Simulation summary

Compound & Case & Method & Remark & ²⁷Al quadrupolar coupling constant [MHz] & Integrated spin magnetization in the atom's Voronoi volume [electrons] \\
\hline
alpha-aluminum oxide & Mg_{Al}-Va_{Al} complex, charge -1, spin 1/2, about C1 symmetry, nucleus: Al with 6 O at 1.82 to 2.03 Å, 1.86 Å from the atom with the most spin & DD-PBE0 on HSE06 geometries & the ground state is unsure & -1.96 & -0.004 \\